Computed values

r2SCAN on r2SCAN+rVV10 geometries run on t-HfO2 (101) slab in vacuum (P42/nmc, 5 cation layers), indexed on a 3.6 × 3.6 × 5.2 Å cell, with 2 H2O taken up on each face per 45 Å² cell (remark: the same calculation in r2SCAN+rVV10 missed its lab check; it may have no barrier to the lower form; only metastable) finished: surface energy per unit area (mean of both faces, relative to the crystal and free H2O at 0 K) = 0.25 J m-2, mean H2O uptake energy per molecule, relative to the adsorbate-free film (negative if downhill) = -1.484 eV
PBEsol on r2SCAN+rVV10 geometries run on a free-standing (100) film of 6 cation layers cut from monoclinic (P21/c) Hf0.5Zr0.5O2, Hf and Zr in alternate planes, at -1.5% biaxial strain, bare (remark: not checked against measurements) finished: surface energy per unit area (mean of both faces, relative to the equally strained crystal) = 1.75 J m-2, energy difference ΔE relative to the undeformed monoclinic (P21/c) bulk crystal = 501.5 meV per cation, ΔE_bulk of the parent crystal at the same strain vs. the strain-free m-phase (P21/c) = 17.8 meV per cation, magnitude of the vacuum-level step across the film = 0.00 eV
PBEsol on r2SCAN+rVV10 geometries run on free-standing ZrO2 slab (parent phase: polar orthorhombic Pca21, orientation: (010), cation layers: 6), polar axis c, 1×2 cell, bare (remark: not checked against measurements) finished: surface energy per unit area (mean of both faces) = 1.70 J m-2, energy measured from that of the bulk P21/c monoclinic structure = 525.2 meV per cation, ΔE_bulk of the parent phase relative to the m-phase (P21/c) = 52.3 meV per cation, magnitude of the vacuum-level step across the film = 0.66 eV
RPBE//rev-vdW-DF2 run on Mo5Si3 (I4/mcm), (101) surface, outer planes as cut: Si/Mo/Mo/Si at depths of 0.0/0.4/1.1/1.5 Å, axes: 9.7 × 9.7 × 4.9 Å (remark: not checked against measurements) finished: surface energy per unit area (at mid-range chemical potentials) = 2.19 J m-2
rev-vdW-DF2 run on Ni2Si (nickel silicide) (Pnma), (110) surface plane, outer planes as cut: Si/Si/Ni/Ni at depths of 0.0/0.2/0.4/0.7 Å, axes: 5.0 × 3.7 × 7.0 Å (remark: not checked against measurements) finished: surface energy per unit area (at mid-range chemical potentials) = 2.21 J m-2, surface energy per unit area (Si-poor limit) = 2.37 J m-2, surface energy per unit area (Si-rich limit) = 2.06 J m-2
r2SCAN+rVV10 run on free-standing (100) film of 8 cation layers cut from body-centred tetragonal (P42/mnm) AlN, indexed on a 5.3 × 5.3 × 3.1 Å cell, bare (remark: not checked against measurements) finished: surface energy per unit area (mean of both faces) = 1.94 J m-2, formation energy E_f with respect to bulk wurtzite (P63mc) = 318.5 meV per cation, energy of the crystal that it was cut from relative to the bulk wurtzite (P63mc) phase = 71.5 meV per cation, magnitude of the vacuum-level step across the film = 0.00 eV
PBEsol on r2SCAN+rVV10 geometries run on freestanding (100)-oriented film of rocksalt GaN (Fm-3m, 6 cation layers thick), bare (remark: not checked against measurements) finished: surface energy per unit area (mean of both faces) = 1.05 J m-2, formation energy E_f with respect to bulk wurtzite (P63mc) = 1066.9 meV per cation, energy of the crystal that it was cut from relative to the bulk wurtzite (P63mc) phase = 873.2 meV per cation, magnitude of the vacuum-level step across the film = 0.00 eV
one-shot HSE06 on r2SCAN+rVV10 orbitals and geometries run on freestanding (100)-oriented film of rocksalt ZnO (Fm-3m, 5 cation layers thick), bare (remark: not checked against measurements) finished: surface energy per unit area (mean of both faces) = 0.66 J m-2, formation energy E_f with respect to bulk wurtzite (P63mc) = 406.2 meV per cation, energy of the crystal that it was cut from relative to the bulk wurtzite (P63mc) phase = 256.7 meV per cation
RPBE on rescaled PBEsol geometries run on Ru (P63/mmc), crystal surface cut parallel to the (1 1 -2 11) plane, unreconstructed, vicinal to (0001) (remark: not checked against measurements) finished: surface energy per unit area = 2.74 J m-2
r2SCAN+rVV10 run on freestanding (100)-oriented film of rocksalt MgO (Fm-3m, 7 cation layers thick), 3×3 cell, bare (remark: not checked against measurements) finished: surface energy per unit area (mean of both faces) = 1.28 J m-2, energy relative to the bulk rock salt (Fm-3m) phase = 200.5 meV per cation, magnitude of the vacuum-level step across the film = 0.00 eV
rev-vdW-DF2 run on ZrSi2 (zirconium silicide) (Cmcm), (011) surface plane, outer planes as cut: Si/Si/Zr/Si2 at depths of 0.0/0.4/0.6/1.1 Å, axes: 3.7 × 14.8 × 3.7 Å (remark: not checked against measurements; the surface reconstructs far from this termination) finished: surface energy per unit area (at mid-range chemical potentials) = 1.79 J m-2, surface energy per unit area (Si-poor limit) = 1.81 J m-2, surface energy per unit area (Si-rich limit) = 1.78 J m-2
optB88-vdW//rev-vdW-DF2 run on NiSi (Pnma), (111) surface, outer planes as cut: Si/Ni/Ni/Si at depths of 0.0/0.7/1.0/1.7 Å, axes: 5.2 × 3.4 × 5.6 Å (remark: not checked against measurements; the surface reconstructs far from this termination) finished: surface energy per unit area = 1.85 J m-2
r2SCAN+rVV10 run on isolated slab of 6 cation layers cleaved from bulk rutile TiO2 (P42/mnm) along the (101) plane, 2×1 cell, with 2 HCl taken up on each face per 50 Å² cell (remark: not checked against measurements) finished: surface energy per unit area (mean of both faces, relative to the crystal and free HCl at 0 K) = 0.35 J m-2, mean HCl uptake energy per molecule, relative to the adsorbate-free film (negative if downhill) = -1.731 eV
RPBE//rev-vdW-DF2 run on Rh2Si (rhodium silicide) (Pnma), (100) surface plane, outer planes as cut: Rh/Rh/Rh/Rh at depths of 0.0/0.7/1.0/1.7 Å, axes: 5.5 × 3.9 × 7.4 Å (remark: not checked against measurements) finished: surface energy per unit area (at mid-range chemical potentials) = 2.38 J m-2